Computed values

crystal  space group  theory  resistivity–mean free path product along the worst axis [×10⁻¹⁶ Ω m²]  spin polarization of the current [%]
Ga2MgSr6  Immm, #71  r2SCAN meta-GGA  73.7  76